Tl solute in Cu under −1.5 GPa at T = 100 °C / DFT (PBEsol) (remark: positive pressure is hydrostatic tension) / E_b(solute–vacancy): 0.418 eV / exchange barrier E_ex: 0.299 eV / solute relaxation volume Ω_rel: 11.5 Å3